Crystal & Space group & Theory & Remark & Compression modulus [GPa] & expt. \\
\hline
Fe₂Pd₄Ni₅ & C2/m & EAM (force field) & - & 152 & - \\
Sc₃AsS & P2₁/m & PET-MAD-S 1.6 (machine-learned potential) & - & 78 & - \\
MgHg₂Se₃ & Cm & DFT (PBEsol) & - & 50 & - \\
MnNi₆Sb & P-6m2 & SevenNet-l3i5 (machine-learned potential) & not the ground state & 178 & - \\
ZrAuIn & P-62m & PET-OMat-S (machine-learned potential) & - & 111 & - \\
PbTe & P6₃/mmc & SevenNet-l3i5 (machine-learned potential) & - & 38 & PbTe (NaCl-type, Fm-3m): bulk modulus 39.76 GPa (298 K, adiabatic) \\
CaMgSb & I4/mmm & DFT (PBEsol) & - & 46 & - \\
Ta₂MoWS₈ & Pmm2 & HSE06+D3(BJ) & - & 72 & - \\
Ga₅PAs₃Sb & R3m & DFT (PBEsol) & - & 66 & - \\
Hf₅Fe₄Ga & P4/mmm & PET-OMat-S (machine-learned potential) & - & 146 & - \\
SrCaPt6Ga4 & P6/mmm & DFT (PBEsol) & - & 148 & - \\
InGa₃AlP₅ & Imm2 & DFT (r2SCAN) & - & 84 & - \\
BaRuIrGe2 & I-4m2 & DFT (PBEsol) & - & 81 & - \\
orthorhombic PtSi & - & DFT (PBEsol) & - & 196 & - \\
WPd₅Cu₄ & P4/mmm & EAM (force field) & doubtful: it relaxed to a cell whose proportions differ from the given one's by over 8% & 153 & - \\
Cs3ClBr2 & P-3m1 & PET-MAD-S 1.6+D3(BJ) (machine-learned potential) & - & 13 & - \\